Simulation summary

Compound & Functional & Remark & Result \\
\hline
the reaction NH* → H* + N* on N/Ti-terminated TiN(100) & rev-vdW-DF2 & this method missed its lab check & forward barrier E$_{a}$,fwd, referenced to the adsorbed reactant 2.23 eV \\
AlH(CH$_{3}$)Cl* → AlHCl* + CH$_{3}$* on Al-terminated θ-CuAl$_{2}$(001) & optB88-vdW//rev-vdW-DF2 & the same calculation in rev-vdW-DF2 missed its lab check & forward barrier E$_{a}$,fwd, referenced to the adsorbed reactant 0.61 eV; transition-state energy referenced to the vapour-phase reactant -1.16 eV \\